{"compound": "Cu6InSi", "space_group": "Pmm2", "system": "neutral Cu vacancy (site 1 of 4), 32-atom cell", "method": "GGA-PBEsol", "density of states within about 0.4 eV of the Fermi level [states/eV per atom]": 0.310}